Compound, Symmetry, System, Method, Remark, Theoretical band gap [eV], measured
SrPbPI, Pmm2, -, DFT-PBE, doubtful: the gap is so narrow that the bands may be crossed or inverted, 0.09, -
pseudobrookite-type MgTi₂O₅, -, [010]–[001] shear strain: +4.5%, DFT-PBEsol, -, 2.77, "unstrained MgTi2O5 (pseudobrookite, Cmcm): band gap 3.4 eV"
AgCl, Cmcm, lattice fixed to that of InCl, rev-vdW-DF2, -, 1.01, unstrained AgCl (Fm-3m): band gap 3.2 eV (indirect)
TaSn2S5Se, P3m1, -, PBE+D3(BJ), -, 0.00, -
TiSn2S3Se3, P3m1, -2.25% biaxial strain in the (0001) plane, DFT (LDA), -, 0.00, -
wurtzite SiGe, -, +2.4% (0001) biaxial strain, DFT-HSE06, -, 0.66, "Si0.5Ge0.5 (alloy, amorphous): optical gap 1.45 eV (film, hydrogenated a-Si,Ge:H, about 50 at.% Ge, glow discharge, Tauc plot)"
Ga₅P₂As₂Sb, R3m, -1.5% (0001) biaxial strain, DFT-PBE, -, 0.00, -
Ta₂O₅, I4/mmm, -, revPBE, -, 1.49, Ta2O5 (phase not stated): band gap 4.0 eV (n-type)
Sn₂SiGeO₈, Immm, +3% (001) biaxial strain, WC, -, 0.32, -
BaNiF₄, Cmc2₁, -, LAK, -, 3.06, -
Mo₂SeTe₃, P3m1, -, GLLB-SC, -, 0.97, -
CsAuTe, Pmma, -, HSE06@PBE, -, 1.70, -